Relaxed structures from a DFT study of Ni(CH3CH(CH2)CH3)Cl adsorbed on Al-terminated NiAl(100)

They can include metastable forms and reference structures, such as a clean host or a free molecule. Learned potentials proposed many of the starting structures, and made any amorphous part.

A slab (Al48C4ClH9Ni37), relaxed in rev-vdW-DF2 with the first 48 atoms held:
99
Lattice="10.3862 0 0 -3.9947 9.5872 0 0 0 27.5" pbc="T T F"
Al 1.997 0.4 6
Al 5.992 1.198 6
Al -0.399 1.997 6
Al 3.595 2.796 6
Al 7.59 3.595 6
Al 1.198 4.394 6
Al 5.193 5.193 6
Al -1.198 5.992 6
Al 2.796 6.791 6
Al 6.791 7.59 6
Al 0.399 8.389 6
Al 4.394 9.188 6
Ni 0 0 7.44
Ni 3.995 0.799 7.44
Ni 7.989 1.598 7.44
Ni 1.598 2.397 7.44
Ni 5.593 3.196 7.44
Ni -0.799 3.995 7.44
Ni 3.196 4.794 7.44
Ni 7.19 5.593 7.44
Ni 0.799 6.392 7.44
Ni 4.794 7.19 7.44
Ni -1.598 7.989 7.44
Ni 2.397 8.788 7.44
Al 1.997 0.4 8.881
Al 5.992 1.198 8.881
Al -0.399 1.997 8.881
Al 3.595 2.796 8.881
Al 7.59 3.595 8.881
Al 1.198 4.394 8.881
Al 5.193 5.193 8.881
Al -1.198 5.992 8.881
Al 2.796 6.791 8.881
Al 6.791 7.59 8.881
Al 0.399 8.389 8.881
Al 4.394 9.188 8.881
Ni 0 0 10.321
Ni 3.995 0.799 10.321
Ni 7.989 1.598 10.321
Ni 1.598 2.397 10.321
Ni 5.593 3.196 10.321
Ni -0.799 3.995 10.321
Ni 3.196 4.794 10.321
Ni 7.19 5.593 10.321
Ni 0.799 6.392 10.321
Ni 4.794 7.19 10.321
Ni -1.598 7.989 10.321
Ni 2.397 8.788 10.321
Al 6.805 7.607 11.741
Al 1.993 0.412 11.771
Al 5.98 1.196 11.785
Al -0.398 2.002 11.793
Al 3.578 2.802 11.79
Al 7.572 3.572 11.757
Al 1.195 4.393 11.797
Al 5.174 5.174 11.753
Al -1.175 6.005 11.757
Al 2.793 6.757 11.768
Al 0.406 8.398 11.792
Al 4.419 9.206 11.763
Ni 7.196 5.592 13.13
Ni 3.945 0.841 13.249
Ni -0.877 4.023 13.219
Ni 4.831 7.183 13.161
Ni -1.591 8.007 13.236
Ni 2.458 8.762 13.177
Ni 0.039 0.004 13.296
Ni 7.947 1.587 13.299
Ni 5.552 3.181 13.252
Ni 0.809 6.434 13.324
Ni 1.633 2.373 13.351
Ni 3.196 4.736 13.353
Al -0.431 2.033 14.602
Al 7.535 3.621 14.612
Al 1.122 4.389 14.592
Al 5.247 5.222 14.568
Al -1.236 6.016 14.606
Al 2.86 6.803 14.587
Al 6.798 7.537 14.568
Al 4.425 9.155 14.614
Al 1.975 0.35 14.688
Al 5.989 1.144 14.656
Al 0.454 8.412 14.672
Al 3.618 2.846 14.834
Ni 4.036 0.789 15.955
Cl 2.04 0.028 16.948
C 3.964 2.756 16.925
H 4.786 3.498 16.952
H 2.562 5.171 17.028
H 4.504 1.861 17.378
H 1.869 2.792 17.502
C 2.834 3.171 17.892
C 2.736 4.694 18.008
H 3.67 5.115 18.416
H 1.909 4.988 18.672
H 3.081 1.463 19.235
C 3.04 2.561 19.283
H 3.984 2.921 19.723
H 2.221 2.841 19.963

A slab (Al48C4ClH9Ni37), relaxed in rev-vdW-DF2 with the first 48 atoms held:
99
Lattice="10.3862 0 0 -3.9947 9.5872 0 0 0 27.5" pbc="T T F"
Al 1.997 0.4 6
Al 5.992 1.198 6
Al -0.399 1.997 6
Al 3.595 2.796 6
Al 7.59 3.595 6
Al 1.198 4.394 6
Al 5.193 5.193 6
Al -1.198 5.992 6
Al 2.796 6.791 6
Al 6.791 7.59 6
Al 0.399 8.389 6
Al 4.394 9.188 6
Ni 0 0 7.44
Ni 3.995 0.799 7.44
Ni 7.989 1.598 7.44
Ni 1.598 2.397 7.44
Ni 5.593 3.196 7.44
Ni -0.799 3.995 7.44
Ni 3.196 4.794 7.44
Ni 7.19 5.593 7.44
Ni 0.799 6.392 7.44
Ni 4.794 7.19 7.44
Ni -1.598 7.989 7.44
Ni 2.397 8.788 7.44
Al 1.997 0.4 8.881
Al 5.992 1.198 8.881
Al -0.399 1.997 8.881
Al 3.595 2.796 8.881
Al 7.59 3.595 8.881
Al 1.198 4.394 8.881
Al 5.193 5.193 8.881
Al -1.198 5.992 8.881
Al 2.796 6.791 8.881
Al 6.791 7.59 8.881
Al 0.399 8.389 8.881
Al 4.394 9.188 8.881
Ni 0 0 10.321
Ni 3.995 0.799 10.321
Ni 7.989 1.598 10.321
Ni 1.598 2.397 10.321
Ni 5.593 3.196 10.321
Ni -0.799 3.995 10.321
Ni 3.196 4.794 10.321
Ni 7.19 5.593 10.321
Ni 0.799 6.392 10.321
Ni 4.794 7.19 10.321
Ni -1.598 7.989 10.321
Ni 2.397 8.788 10.321
Al 6.008 1.2 11.748
Al 3.598 2.812 11.739
Al 1.988 0.37 11.755
Al -0.401 1.996 11.778
Al 7.6 3.614 11.778
Al 1.209 4.407 11.782
Al 5.204 5.207 11.784
Al -1.191 5.99 11.801
Al 2.779 6.783 11.791
Al 6.788 7.593 11.774
Al 0.382 8.357 11.77
Al 4.388 9.197 11.771
Ni 3.998 0.799 13.148
Ni 1.658 2.363 13.163
Ni 5.576 3.18 13.161
Ni 2.341 8.814 13.202
Ni 7.984 1.646 13.291
Ni -0.786 4 13.281
Ni 3.257 4.797 13.299
Ni 7.208 5.647 13.278
Ni 4.786 7.197 13.264
Ni -1.619 7.96 13.312
Ni 6.376 9.566 13.287
Ni 0.76 6.358 13.375
Al 2.033 0.414 14.586
Al 5.952 1.219 14.613
Al -0.344 1.996 14.602
Al 3.63 2.758 14.609
Al 7.537 3.601 14.612
Al 1.257 4.308 14.591
Al 2.793 6.822 14.622
Al 0.385 8.432 14.614
Al 4.322 9.206 14.575
Al 5.218 5.152 14.688
Al 6.751 7.631 14.671
Al -1.173 5.963 14.777
Ni 7.23 5.54 15.972
H -0.315 5.233 16.892
Cl 6.492 7.668 16.918
C -1.303 5.723 16.971
H 8.917 2.952 17.166
H -1.148 6.741 17.359
H 7.127 4.705 17.538
C 8.211 4.881 17.932
C 8.759 3.466 18.128
H -0.656 3.509 18.647
H 8.072 2.851 18.729
H 7.582 6.58 19.158
C 8.008 5.577 19.281
H -1.406 5.675 19.789
H 7.339 4.989 19.928

A slab (Al48C4ClH9Ni37), relaxed in rev-vdW-DF2 with the first 48 atoms held:
99
Lattice="10.3862 0 0 -3.9947 9.5872 0 0 0 27.5" pbc="T T F"
Al 1.997 0.4 6
Al 5.992 1.198 6
Al -0.399 1.997 6
Al 3.595 2.796 6
Al 7.59 3.595 6
Al 1.198 4.394 6
Al 5.193 5.193 6
Al -1.198 5.992 6
Al 2.796 6.791 6
Al 6.791 7.59 6
Al 0.399 8.389 6
Al 4.394 9.188 6
Ni 0 0 7.44
Ni 3.995 0.799 7.44
Ni 7.989 1.598 7.44
Ni 1.598 2.397 7.44
Ni 5.593 3.196 7.44
Ni -0.799 3.995 7.44
Ni 3.196 4.794 7.44
Ni 7.19 5.593 7.44
Ni 0.799 6.392 7.44
Ni 4.794 7.19 7.44
Ni -1.598 7.989 7.44
Ni 2.397 8.788 7.44
Al 1.997 0.4 8.881
Al 5.992 1.198 8.881
Al -0.399 1.997 8.881
Al 3.595 2.796 8.881
Al 7.59 3.595 8.881
Al 1.198 4.394 8.881
Al 5.193 5.193 8.881
Al -1.198 5.992 8.881
Al 2.796 6.791 8.881
Al 6.791 7.59 8.881
Al 0.399 8.389 8.881
Al 4.394 9.188 8.881
Ni 0 0 10.321
Ni 3.995 0.799 10.321
Ni 7.989 1.598 10.321
Ni 1.598 2.397 10.321
Ni 5.593 3.196 10.321
Ni -0.799 3.995 10.321
Ni 3.196 4.794 10.321
Ni 7.19 5.593 10.321
Ni 0.799 6.392 10.321
Ni 4.794 7.19 10.321
Ni -1.598 7.989 10.321
Ni 2.397 8.788 10.321
Al 5.201 5.175 11.746
Al 2.784 6.787 11.738
Al 1.999 0.395 11.768
Al 6.005 1.205 11.787
Al -0.413 2.001 11.79
Al 3.586 2.784 11.783
Al 7.577 3.59 11.774
Al 1.186 4.38 11.782
Al -1.196 5.998 11.78
Al 6.804 7.613 11.762
Al 0.402 8.378 11.771
Al 4.411 9.213 11.764
Ni 3.205 4.811 13.146
Ni 4.79 7.183 13.142
Ni 1.564 2.352 13.228
Ni 7.144 5.633 13.218
Ni 2.445 8.749 13.185
Ni 0.021 0.039 13.306
Ni 3.988 0.795 13.259
Ni 8.027 1.618 13.348
Ni 5.521 3.185 13.316
Ni -0.808 3.99 13.285
Ni 0.834 6.339 13.289
Ni -1.588 8.029 13.29
Al 7.537 3.654 14.548
Al 5.991 1.148 14.605
Al 5.151 5.231 14.606
Al -1.217 6.01 14.587
Al 2.843 6.772 14.607
Al 6.752 7.594 14.597
Al 0.468 8.373 14.573
Al 4.4 9.14 14.595
Al 2.033 0.375 14.684
Al 3.558 2.85 14.689
Al 1.249 4.389 14.674
Al -0.428 2.021 14.782
Ni 1.6 2.438 15.961
H 8.124 3.361 16.526
C -0.471 2.119 16.884
Cl 2.299 0.401 16.955
H 9.755 1.06 17.154
C 8.761 2.996 17.398
H -0.452 4.834 17.427
H 0.426 2.408 17.495
H 7.395 1.329 17.727
C -1.138 4.269 18.081
C 7.79 2.202 18.271
H -1.977 4.928 18.352
H 6.938 2.823 18.587
H -0.584 4.015 19
H 8.306 1.833 19.172

A slab (Al48C4ClH9Ni37), relaxed in rev-vdW-DF2 with the first 48 atoms held:
99
Lattice="10.3862 0 0 -3.9947 9.5872 0 0 0 27.5" pbc="T T F"
Al 1.997 0.4 6
Al 5.992 1.198 6
Al -0.399 1.997 6
Al 3.595 2.796 6
Al 7.59 3.595 6
Al 1.198 4.394 6
Al 5.193 5.193 6
Al -1.198 5.992 6
Al 2.796 6.791 6
Al 6.791 7.59 6
Al 0.399 8.389 6
Al 4.394 9.188 6
Ni 0 0 7.44
Ni 3.995 0.799 7.44
Ni 7.989 1.598 7.44
Ni 1.598 2.397 7.44
Ni 5.593 3.196 7.44
Ni -0.799 3.995 7.44
Ni 3.196 4.794 7.44
Ni 7.19 5.593 7.44
Ni 0.799 6.392 7.44
Ni 4.794 7.19 7.44
Ni -1.598 7.989 7.44
Ni 2.397 8.788 7.44
Al 1.997 0.4 8.881
Al 5.992 1.198 8.881
Al -0.399 1.997 8.881
Al 3.595 2.796 8.881
Al 7.59 3.595 8.881
Al 1.198 4.394 8.881
Al 5.193 5.193 8.881
Al -1.198 5.992 8.881
Al 2.796 6.791 8.881
Al 6.791 7.59 8.881
Al 0.399 8.389 8.881
Al 4.394 9.188 8.881
Ni 0 0 10.321
Ni 3.995 0.799 10.321
Ni 7.989 1.598 10.321
Ni 1.598 2.397 10.321
Ni 5.593 3.196 10.321
Ni -0.799 3.995 10.321
Ni 3.196 4.794 10.321
Ni 7.19 5.593 10.321
Ni 0.799 6.392 10.321
Ni 4.794 7.19 10.321
Ni -1.598 7.989 10.321
Ni 2.397 8.788 10.321
Al 5.203 5.213 11.742
Al 2.009 0.384 11.787
Al 5.962 1.183 11.772
Al -0.401 1.983 11.786
Al 3.584 2.774 11.751
Al 7.596 3.622 11.763
Al 1.182 4.373 11.757
Al -1.194 5.994 11.792
Al 2.8 6.818 11.759
Al 6.807 7.589 11.773
Al 0.402 8.387 11.795
Al 4.403 9.198 11.789
Ni 3.191 4.8 13.136
Ni 7.935 1.639 13.188
Ni 1.595 2.359 13.239
Ni 5.57 3.223 13.157
Ni 0.855 6.337 13.228
Ni 4.815 7.208 13.24
Ni -3.937 9.554 13.245
Ni 3.936 0.784 13.345
Ni -0.799 3.942 13.294
Ni 7.177 5.628 13.298
Ni 2.446 8.821 13.315
Ni -1.62 8.012 13.359
Al 5.966 1.258 14.61
Al 3.6 2.858 14.565
Al 7.543 3.605 14.614
Al 1.236 4.352 14.609
Al 5.143 5.178 14.566
Al -1.154 5.969 14.593
Al 2.837 6.771 14.604
Al 0.441 8.331 14.586
Al -0.448 1.969 14.665
Al 6.764 7.548 14.695
Al 4.403 9.251 14.676
Al 2.019 0.441 14.814
Ni 10.369 0.02 15.97
H 1.941 1.942 16.821
C 1.902 0.839 16.878
H 4.015 0.419 17.029
Cl 6.371 7.479 16.953
H -1.133 7.793 17.325
H 0.99 0.652 17.515
C 3.124 0.349 17.69
C -0.981 8.489 18.163
H 3.529 2.325 18.538
H -0.064 8.188 18.693
C 3.38 1.288 18.875
H -1.831 8.363 18.852
H 4.277 0.979 19.436
H 2.524 1.276 19.569

A slab (Al48C4ClH9Ni37), relaxed in rev-vdW-DF2 with the first 48 atoms held:
99
Lattice="10.3862 0 0 -3.9947 9.5872 0 0 0 27.5" pbc="T T F"
Al 1.997 0.4 6
Al 5.992 1.198 6
Al -0.399 1.997 6
Al 3.595 2.796 6
Al 7.59 3.595 6
Al 1.198 4.394 6
Al 5.193 5.193 6
Al -1.198 5.992 6
Al 2.796 6.791 6
Al 6.791 7.59 6
Al 0.399 8.389 6
Al 4.394 9.188 6
Ni 0 0 7.44
Ni 3.995 0.799 7.44
Ni 7.989 1.598 7.44
Ni 1.598 2.397 7.44
Ni 5.593 3.196 7.44
Ni -0.799 3.995 7.44
Ni 3.196 4.794 7.44
Ni 7.19 5.593 7.44
Ni 0.799 6.392 7.44
Ni 4.794 7.19 7.44
Ni -1.598 7.989 7.44
Ni 2.397 8.788 7.44
Al 1.997 0.4 8.881
Al 5.992 1.198 8.881
Al -0.399 1.997 8.881
Al 3.595 2.796 8.881
Al 7.59 3.595 8.881
Al 1.198 4.394 8.881
Al 5.193 5.193 8.881
Al -1.198 5.992 8.881
Al 2.796 6.791 8.881
Al 6.791 7.59 8.881
Al 0.399 8.389 8.881
Al 4.394 9.188 8.881
Ni 0 0 10.321
Ni 3.995 0.799 10.321
Ni 7.989 1.598 10.321
Ni 1.598 2.397 10.321
Ni 5.593 3.196 10.321
Ni -0.799 3.995 10.321
Ni 3.196 4.794 10.321
Ni 7.19 5.593 10.321
Ni 0.799 6.392 10.321
Ni 4.794 7.19 10.321
Ni -1.598 7.989 10.321
Ni 2.397 8.788 10.321
Al 2.012 0.417 11.741
Al 5.998 1.208 11.792
Al -0.374 2.016 11.763
Al 3.592 2.809 11.771
Al 7.578 3.593 11.785
Al 1.201 4.399 11.793
Al 5.176 5.199 11.79
Al -1.216 5.969 11.757
Al 2.793 6.79 11.797
Al 6.772 7.571 11.753
Al 0.423 8.402 11.758
Al 4.391 9.154 11.768
Ni -1.592 7.988 13.13
Ni 4.001 0.817 13.236
Ni 8.052 1.572 13.177
Ni 5.543 3.238 13.249
Ni 0.721 6.42 13.219
Ni -3.958 9.58 13.161
Ni 1.638 2.401 13.297
Ni -0.84 3.984 13.298
Ni 7.151 5.578 13.251
Ni 2.407 8.831 13.324
Ni 3.232 4.77 13.352
Ni 4.794 7.134 13.353
Al 2.005 0.347 14.568
Al -0.368 1.965 14.613
Al 1.167 4.431 14.602
Al -1.252 6.018 14.612
Al 2.72 6.786 14.592
Al 6.845 7.619 14.567
Al 0.362 8.413 14.606
Al 4.458 9.2 14.587
Al 6.048 1.222 14.672
Al 3.574 2.747 14.689
Al 7.588 3.541 14.654
Al 5.217 5.244 14.834
Ni 5.637 3.188 15.954
Cl 3.643 2.425 16.95
C 5.572 5.155 16.923
H 6.395 5.897 16.946
H 4.156 7.564 17.031
H 6.116 4.26 17.372
H 3.483 5.184 17.52
C 4.45 5.568 17.899
C 4.346 7.091 18.01
H 5.284 7.519 18.403
H 3.527 7.384 18.684
H 4.721 3.866 19.244
C 4.675 4.964 19.29
H 5.622 5.33 19.718
H 3.862 5.242 19.979
